First-principles data

α-quartz germanium(IV) oxide, F-for-O substitution complexed with an Y-for-Ge substitution, charge +1, spin 1/2, about C1 symmetry, nucleus: Ge with 4 O at 1.73 to 1.74 Å, 3.6 Å from the atom with the most spin by r2SCAN on HSE06 geometries → quadrupole coupling eQVzz/h of ⁷³Ge -10.2 MHz, net spin on the atom (in its Voronoi cell) -0.001 electrons
α-aluminum(III) oxide (space group R3̄c, no. 167), Ge-for-Al substitution complexed with a Mg-for-Al substitution, charge -1, spin 1/2, about C3 symmetry, nucleus: Ge with 6 O at 2.02 to 2.04 Å, part of the defect and with the most spin by PBEsol on HSE06 geometries (remark: this charge is never the stable one) → quadrupole coupling eQVzz/h of ⁷³Ge 3.88 MHz, net spin on the atom (in its Voronoi cell) 0.370 electrons
cubic diamond (carbon), substitutional Ge complexed with a C interstitial, charge +1, spin 1/2, about C1 symmetry, nucleus: Ge with 4 C at 1.78 to 1.82 Å, part of the defect, 2.38 Å from the atom with the most spin by DD-PBE0 on HSE06 geometries → quadrupole coupling eQVzz/h of ⁷³Ge -28.9 MHz, net spin on the atom (in its Voronoi cell) 0.010 electrons